Simulation summary

With PBE, we obtain for CsCl-type LuPd a formation energy of -0.91 eV/atom.
With PBE, we obtain for La2MnH7 (P3m1) a formation energy of -0.42 eV/atom.
Calculations on CuMn2O5(OH) (Pmn21) with r2SCAN yield a formation energy of -1.48 eV/atom.
Calculations on KMn4Sb3 (P4/mmm) with r2SCAN yield a formation energy of -0.34 eV/atom.
Calculations on KTlF4 (I41/amd) with optB86b-vdW yield a formation energy of -2.24 eV/atom.
With r2SCAN, we obtain for Na2CaC4 (P-4m2) a formation energy of 0.20 eV/atom.
With r²SCAN+U, we obtain for WMoI2Br4 (Pmma) a formation energy of -0.62 eV/atom.
With r2SCAN, we obtain for Zr3CoZn2 (P4/mmm) a formation energy of -0.31 eV/atom.
With PBE, we obtain for EuSc2Ge2 (I4/mmm) a formation energy of -0.67 eV/atom.
With r²SCAN+rVV10, we obtain for NbCo2Au (Fm-3m) a formation energy of -0.06 eV/atom.
With r2SCAN, we obtain for Li2MgSiO4 (I-42m) a formation energy of -2.79 eV/atom.
Calculations on IrF5 (Cmcm) with PBE yield a formation energy of -1.40 eV/atom.
Calculations on Cd3Mn2Te5 (I-4m2) with r²SCAN+rVV10 yield a formation energy of -0.53 eV/atom.
Calculations on Ba2AsF (I-42d) with r²SCAN+rVV10 yield a formation energy of -2.23 eV/atom.
Calculations on Dy4Ir7Sn6 (R-3m) with r2SCAN yield a formation energy of -0.67 eV/atom.
Calculations on La2MgAs2I2 (R-3m) with PBE yield a formation energy of -1.29 eV/atom.
With r²SCAN+rVV10, we obtain for BaSn2IF5 (Pmma) a formation energy of -2.78 eV/atom.
Calculations on CsHgAs (P4/nmm) with r²SCAN+rVV10 yield a formation energy of -0.37 eV/atom.
Calculations on TiNi3 (R-3m) with r2SCAN yield a formation energy of -0.46 eV/atom. Experiment gives TiNi3 (P63/mmc) a formation enthalpy of -140.16 kJ/mol (298 K).
With PBE, we obtain for Sc2SbS (R-3m) a formation energy of -1.37 eV/atom.
Calculations on RbUF4 (P21/m) with r2SCAN yield a formation energy of -3.66 eV/atom.
With r2SCAN, we obtain for BiGaO3 (P4mm) (no spin) a formation energy of -1.67 eV/atom.
Calculations on ThAs (Fm-3m) with r2SCAN yield a formation energy of -1.60 eV/atom.
Calculations on CsOH·4H2O (P1) with r²SCAN+rVV10 yield a formation energy of -1.18 eV/atom.